First-principles data

Crystal & Symmetry & Method & Work function [eV] \\
\hline
Ta6Nb5Rh(011) surface & Immm & r²SCAN & 3.83 \\